formula	space group	system	theory	remark	result
ScAuIn	P-6m2	-	r2SCAN+SOC	doubtful: it includes the strain energy of another functional's geometry	ΔEf -0.67 eV/atom
InGa5P6	Pmm2	neutral P vacancy (V_P) (site 1 of 4), 24-atom host supercell, chemical potentials taken from the elemental phases	PBEsol	doubtful	defect formation enthalpy ΔHf 3.40 eV
Ru2Al3	I4/mmm	Mo atom occupying an Al lattice site (Mo_Al) (next to 6 Al and 8 Ru), sublattice concentration 1/15	r2SCAN	doubtful: it includes the strain energy of another functional's geometry	energy of substitution 1.22 eV
double perovskite Ba2NiMoO6	-	-	r2SCAN+rVV10	-	magnetic moment 0.20 Bohr magnetons per atom